At the DFT (PBEsol) level, the (001) surface plane of orthorhombic Mg₂SiO₄ (Fddd) (5.4 Å film) shows a CBM depth below vacuum of 3.5 eV.

At the vdW-DF2 level, the (100) surface plane of tetragonal K₄OBr₂ (I4/mmm) (10.2 Å film) shows a CBM depth below vacuum of 2.5 eV.

At the TASK level, the (100) surface plane of orthorhombic AgCuS (Pnma) (15.9 Å film) shows a CBM depth below vacuum of 2.1 eV.

At the HSE06+D3 level, a sheet of MgTe (R-3m) (1 layer) shows a CBM depth below vacuum of 2.8 eV.

According to HISS, the (001) surface plane of monoclinic LiBeN (P2₁/c) (7.1 Å film) has a CBM depth below vacuum of 3.1 eV.

At the r²SCAN+D3(BJ) level, a 2D form of rhombohedral Bi₂Se₂Te (R3m) (1 layer) (remark: doubtful) shows a CBM depth below vacuum of 4.4 eV.

At the optPBE-vdW level, the (110) surface of Al2O3 (C2/c) (9.3 Å film) shows a CBM depth below vacuum of 4.1 eV. In experiments on Al2O3 (phase not stated), the electron affinity is 1.35 eV.

At the WC level, the (112̄0) surface plane of trigonal TiSiC₂ (P3m1) (6.5 Å film) shows a CBM depth below vacuum of 3.2 eV.